Calculated properties

According to RPBE on r²SCAN geometries, dissolved Be in NbAl3 (I4/mmm) (rich limits set by the pure elements or spontaneous vacancies, ignoring other compounds) (remark: the same calculation in r2SCAN missed its lab check) has an equilibrium activation energy of diffusion by Al vacancies, from its most stable site (Nb-rich) of 2.74 eV and an equilibrium activation energy of diffusion by Al vacancies, from its most stable site (Al-rich) of 3.30 eV.
At the optB86b-vdW on r²SCAN geometries level, dissolved Li in RhAl (Pm-3m) (rich limits set by the pure elements or spontaneous vacancies, ignoring other compounds) (remark: the same calculation in r2SCAN missed its lab check; may not be converged with the cell's size; this route is in doubt) shows an equilibrium activation energy of diffusion by Al vacancies, from its most stable site (Rh-rich) of 2.26 eV and an equilibrium activation energy of diffusion by Al vacancies, from its most stable site (Al-rich) of 4.35 eV.